DFT results

Compound  Case  Theory  Remark  Forward barrier Ea,fwd, referenced to the adsorbed reactant [eV]  ETS relative to the gas-phase reactant [eV]
the reaction Mo((CH3)3CN)2(N(CH3)2)2* → Mo((CH3)3CN)2(CH3NCH2)(N(CH3)2)* + H* on Mo(321) precovered with 7.8 H per nm²  1.67 nm² cell  r²SCAN+rVV10//rev-vdW-DF2  the same calculation in rev-vdW-DF2 missed its lab check on clean surfaces' barriers  0.72  -4.01